DFT results

Within PBE, NaLiAl2O4 [C2/m] (remark: doubtful: it includes the strain energy of another functional's geometry) is found to have a ΔH_f of -2.71 eV/atom.
potassium vanadium fluoride (K2VF6) [Cmcm] was studied in PBE+U, where its ΔH_f equals -3.17 eV/atom.
cubic SrTiO3 [Pm-3m] was studied in PBEsol, where its ΔH_f equals -3.28 eV/atom. Experimentally, it has a formation enthalpy of -1672.4 kJ/mol (298 K).
Within PBEsol, Pb3CdSn2S6 [Cmmm] is found to have a ΔH_f of -0.50 eV/atom.
GeSi4C5 [R3m] was studied in PET-OMAD-S (machine-learned potential), where its ΔH_f equals 0.50 eV/atom.
Within PET-OMAD-S (machine-learned potential), Hg3Cd3S3TeSe2 [P31m] is found to have a ΔH_f of -0.34 eV/atom.
Within vdW-DF-cx, Bi3SbTe6 [R3m] is found to have a ΔH_f of -0.22 eV/atom.
cesium niobium oxide (CsNbO3) [P4mm] was studied in MACE-MPA-0 (machine-learned potential), where its ΔH_f equals -2.52 eV/atom.
Within PW91, rock-salt PbSe [Fm-3m] is found to have a ΔH_f of -0.57 eV/atom. Measurements on it find a formation enthalpy of -102.9 kJ/mol (298 K).
Within TPSS, TaZr3C2Ge2 [Cmm2] (remark: doubtful: it includes the strain energy of another functional's geometry) is found to have a ΔH_f of -0.09 eV/atom.
Within PBEsol, Zn3Bi2 intermetallic [Pn-3m] is found to have a ΔH_f of 0.30 eV/atom.
Within PBE, BaPbZr2O6 [Pmm2] is found to have a ΔH_f of -2.98 eV/atom.
Within PBE, lead hafnium titanium oxide (Pb2HfTiO6) [Amm2] (remark: doubtful: it includes the strain energy of another functional's geometry) is found to have a ΔH_f of -2.38 eV/atom.
Fe2Co2PtNi intermetallic [P4mm] was studied in PBE, where its ΔH_f equals -0.06 eV/atom.
Within MACE-MPA-0 (machine-learned potential), Ca2MgPbGe2 [P-4m2] is found to have a ΔH_f of -0.25 eV/atom.
Within revTPSS, RuNi [Pm-3m] (remark: doubtful: it includes the strain energy of another functional's geometry) is found to have a ΔH_f of 0.28 eV/atom.
Within PBE, lithium silver fluoride (Li4AgF5) [R-3m] is found to have a ΔH_f of -2.55 eV/atom.
copper indium oxide (CuInO2) [P3m1] was studied in PW91 (remark: doubtful: it includes the strain energy of another functional's geometry), where its ΔH_f equals -0.84 eV/atom.
IrCo3 intermetallic [R-3m] was studied in r2SCAN (remark: doubtful: it includes the strain energy of another functional's geometry), where its ΔH_f equals 0.05 eV/atom.
Within WC, barium lead titanium oxide (BaPbTi2O6) [P4/mmm] is found to have a ΔH_f of -3.01 eV/atom.
Within r2SCAN+D4, K3SI [R3] is found to have a ΔH_f of -1.44 eV/atom.
Zn5Se2Te3 [I-4m2] was studied in PET-OMAD-S (machine-learned potential), where its ΔH_f equals -0.49 eV/atom.
Within PBE+U, Cr6Cu2B4O17 [Cm] is found to have a ΔH_f of -2.30 eV/atom.
Within BLYP, cadmium vanadium oxide (CdV2O6) [C2/m] is found to have a ΔH_f of -2.33 eV/atom.
BaTa3O6 [R3m] was studied in LDA (remark: doubtful: it includes the strain energy of another functional's geometry), where its ΔH_f equals -2.62 eV/atom.
tantalum niobium vanadium nitride (TaNbVN3) [P3m1] was studied in PBEsol, where its ΔH_f equals -1.27 eV/atom.
Within PBE, potassium lanthanum ruthenium oxide (KLaRu2O6) [P4/mmm] (remark: doubtful: it includes the strain energy of another functional's geometry) is found to have a ΔH_f of -1.68 eV/atom.
aluminum gallium arsenide (Al3GaAs4) [R3m] was studied in PBE, where its ΔH_f equals -0.45 eV/atom.
lead vanadium oxide (Pb3VO5) [I4/mcm] was studied in PBEsol, where its ΔH_f equals -1.52 eV/atom.
Sb4S3Te3 [Immm] was studied in PBEsol, where its ΔH_f equals 0.05 eV/atom.
thulium iron germanide (TmFeGe) [Pmc21] was studied in PBE, where its ΔH_f equals -0.52 eV/atom.
Within PBEsol, indium silver lithium sulfide (InAg3Li4S4) [P-43m] is found to have a ΔH_f of -0.67 eV/atom.